Calculations on a surface Zn atom (bonded to 3 O, and to O of the adsorbate; 1.2 Å below the adsorbate-free surface's top heavy atom) beside the adsorbed product of the step O-Sn(OMe)3* + H2O → O-Sn(OH)(OMe)2* + MeOH (earlier: Sn(OMe)4 monomer binds at O-H and loses OMe as MeOH) on (0001)-oriented wurtzite-phase ZnO, surface-hydroxylated to 5.6 bridging OH groups/nm² (coverage = 0.92/nm2) with r2SCAN on r2SCAN+rVV10 geometries (remark: the slab has an unscreened polarization field; the product may have lower forms) yield a ground-state partial charge on Zn from Bader analysis of 1.30 e and a Zn Bader charge (core-hole state, incl. hole charge) of 1.88 e.